DFT results

formula  space group  functional  remark  formation enthalpy [eV per atom]
Pd₆In₃Sn₅  #8  PET-OMAD-S (machine-learned potential)  -  -0.5
RbKCl₂  #225  hybrid DFT (HSE06)  -  -2.0
Rh₅Pd  #123  hybrid DFT (HSE06)  doubtful: it includes the strain energy of another functional's geometry  0.0
half-Heusler TaIrGe  -  r2SCAN+D3(BJ)  -  -0.7
CeO  Fm-3m  r2SCAN+D3(BJ)  doubtful: it includes the strain energy of another functional's geometry  -3.1
Zr2TiMoZn2  Cmmm  r2SCAN+SOC  -  -0.2
Yb₂NbAsO₈  #119  MACE-MPA-0 (machine-learned potential)  -  -2.3
LuAg₄  #87  r2SCAN+SOC  doubtful: it includes the strain energy of another functional's geometry  -0.2
VMoNbS₆  #8  HSE06+D3(BJ)  doubtful: it includes the strain energy of another functional's geometry  -1.1
La3Y5Bi4As2Te2  Cm  hybrid DFT (HSE06)  -  -1.5
Pb2FeTaO6  I4/m  DFT (r2SCAN)  not the ground state  -2.0
Bi₄Se₃O₄  #38  MACE-MPA-0 (machine-learned potential)  -  -1.0
ScNiAl  #189  DFT (r2SCAN)  -  -0.7
Pb₄Cd₂O₄Br₃Cl  #1  r2SCAN+rVV10  -  -1.4
Co₄P₄Te₃Se  #7  WC  doubtful: it includes the strain energy of another functional's geometry  -0.4
BaRh2Sb  R-3m  OFR2  doubtful: it includes the strain energy of another functional's geometry  -0.5